First-principles data

Calculations on U2Nb (I4/mmm) with r2SCAN yield a volume of 19.6 Å³ per atom.

With LDA, we obtain for Sn4SSe6Te (P3m1) (+3% uniaxial strain along [11-20]) a density of states within about 0.4 eV of the Fermi level of 0.172 states/eV per atom.

Calculations on TaCo<sub>4</sub>Au (F-43m, #216) with PBEsol (remark: doubtful) yield a net magnetic moment of 0.47 μB per atom.

With PBEsol, we obtain for RbGdSeS (P2/m) (on the lattice of CsGdSeS) a net magnetic moment of 1.75 μB per atom.

Calculations on RhIn<sub>3</sub> (Cmcm, #63) with HSE06 (remark: doubtful: it includes the strain energy of another functional's geometry) yield an energy relative to the P42/mnm structure of 52.79 meV/atom.

Calculations on Ag<sub>2</sub>HgBr<sub>2</sub>I<sub>2</sub> (P1, #1) with PBEsol yield a hole mass (harmonic mean over directions) of 0.469 m_e, a shear modulus (Hill average) of 5.09 GPa, a Young's modulus (Hill average) of 13.62 GPa, a Poisson's ratio (Hill average) of 0.338 and a longitudinal speed of sound in a polycrystal of 1.878 km/s.

Calculations on TiRh4Al5 (P4/mmm) with PET-OMAD-S (machine-learned potential) yield a shear modulus (Hill average) of 90.98 GPa, a Young's modulus (Hill average) of 230.4 GPa, an elastic constant C11 of 283.1 GPa, an elastic constant C12 of 103.1 GPa, an elastic constant C13 of 120.1 GPa and an elastic constant C33 of 228.5 GPa.

With HSE03+SOC, we obtain for BaCuSO (Pmmm, #47) (uniaxially strained by +1.5% along [001]) a density of states within about 0.2 eV of the Fermi level of 0.265 states/eV per atom, a mean Fermi velocity of 5.847 10⁵ m/s, an energy relative to the unstrained cell of 0.627 meV/atom and a uniaxial stress, positive in tension of 0.695 GPa.

Calculations on RhCo<sub>3</sub>Ni<sub>2</sub>Cu<sub>6</sub> (I4/mmm, #139) with MACE-MPA-0 (machine-learned potential) yield a shear modulus (Hill average) of 65.61 GPa, a Young's modulus (Hill average) of 173.3 GPa, an elastic constant C11 of 215.2 GPa, an elastic constant C12 of 155.1 GPa, an elastic constant C13 of 131.1 GPa and an elastic constant C33 of 191.6 GPa.

Calculations on Ti3Ag3Pt2 (R-3m) with HSE06 yield a theoretical band gap of 0.00 eV.

Calculations on ordered Hf<sub>0.8</sub>Zr<sub>0.2</sub>S<sub>1.2</sub>Se<sub>0.8</sub> (P3m1, #156) with HLE16 yield a hole mass (harmonic mean over directions) of 0.409 m_e.

With BEEF-vdW, we obtain for Sr<sub>2</sub>CoZnO<sub>2</sub>S<sub>2</sub> (P3m1, #156) an onset of strong absorption (10 per μm) of 2.854 eV, a reflectance at 589 nm of 14.60 %, a refractive index at 589 nm of 2.226, an extinction coefficient at 589 nm of 0.140, a refractive index at 193 nm of 2.304 and an extinction coefficient at 193 nm of 1.241.

With r2SCAN, we obtain for rhombohedral LiSmSe2 (No. 166) a density of states within about 0.2 eV of the Fermi level of 0.582 states/eV per atom, a mean Fermi velocity of 1.198 10⁵ m/s, a spin polarisation near the Fermi level of 97.40 % and a largest spin moment on one atom of 5.034 μB.

Calculations on Ta2CoPt2CuAl2 (P-4m2) with r2SCAN yield a density of states within about 0.2 eV of the Fermi level of 0.518 states/eV per atom, a spin polarisation near the Fermi level of -24.88 % and a largest spin moment on one atom of 1.605 μB.

Calculations on NbMo<sub>2</sub>Si<sub>3</sub>C<sub>6</sub> (P3m1, #156) with SCAN yield a theoretical band gap of 0.00 eV.

Calculations on V3Se2Te4 (P-6m2) with r2SCAN+rVV10 yield a net magnetic moment of 0.34 μB per atom.